Simulation summary

monoclinic ZrO2 in P21/c, Os on Zr's site, charge -3, spin 1/2, about C1 symmetry, nucleus: Zr with 7 O at 2.05 to 2.36 Å, 3.65 Å from the atom with the most spin / PBEsol on HSE06 geometries (remark: hardly checked against measurements for such a metal; this charge is never the stable one; the isotropic part lacks core polarization) / axial ⁹¹Zr hyperfine coupling b (A∥ = a + 2b) -0.88 MHz